Task: estimate the DFT-PBEsol result for a Nb-for-Hf substitution (NbHf) (15-fold site) in Hf3Se (space group Cmcm, no. 63) (substituted fraction x = 1/18).
Answer: density of electronic states g(E) within roughly 0.4 eV on either side of the Fermi level 0.657 states/eV per atom

Task: estimate the r²SCAN+D3(BJ) result for K2HOCl (space group P21/m, no. 11).
Answer: formation energy from the elements -1.8 eV per atom

Task: estimate the DFT-PBEsol result for a neutral Al interstitial in In2Ga3Al2Sb7 (space group Imm2) (28-atom cell, from the pure elements) (remark: doubtful).
Answer: ΔEf 1.8 eV

Task: estimate the vdW-DF3-opt1 result for BaZn2AlSn (space group I4mm).
Answer: density of electronic states g(E) within roughly 0.4 eV on either side of the Fermi level 0.343 states/eV per atom